Formula  Space group  Method  Largest spin moment on one atom [μB]
Zr₉V₄Cr  P6₃/mmc  PBE  0.000